HfSiC2 [P63mc]; PBEsol (remark: without LO-TO splitting); highest optical phonon frequency at Γ: 839 cm^-1
orthorhombic Sc₃In₂N₅ [Immm]; MACE-MPA-0 (machine-learned potential); volume: 12 Å³/atom